We ran GGA-PBEsol on the (11-20) surface plane of Al2AsInP2 (#156) (4.0-Å-thick slab) and found that its valence band maximum below the vacuum level is 5.72 eV.